Simulation summary

DFT-PBE run on Pb2ZrTiO6 (Amm2) finished: K0 = 62 GPa; vs experiment: PbZr0.5Ti0.5O3 (alloy): bulk modulus = 76 GPa (ceramic, sample possibly porous)
PET-OMat-S+D3(BJ) (machine-learned potential) run on BiSbSTe2 (R3m) finished: K0 = 38 GPa
GFN1-xTB (tight binding) run on ordered Ga0.5Al0.5P (P-4m2, no. 115) finished: K0 = 69 GPa
SevenNet-0 (machine-learned potential) run on Sn3Si5GeC9 (P31m) finished: K0 = 184 GPa
MACE-MPA-0 (machine-learned potential) run on Pd4Ni2SnGe2 (Pm) finished: K0 = 143 GPa
PET-OMat-S (machine-learned potential) run on Ni4CoFe3 (Pm, no. 6) finished: K0 = 161 GPa
r2SCAN+D3(BJ) run on ordered Ba0.5Sr0.5Hf0.5Ti0.5O3 (Pmm2, no. 25) finished: K0 = 160 GPa
PET-MAD-S 1.6 (machine-learned potential) run on In2Ga3BAl2P8 (Pm, no. 6) finished: K0 = 81 GPa